1. KAu11Ga20 (P-3m1): r2SCAN+rVV10, from the Fermi surface mean plasma frequency 4.85 eV
2. β-KBiP2Se6: r2SCAN, static, by perturbation theory powder-averaged static d 36.37 pm/V, largest static d for like polarisations 81.25 pm/V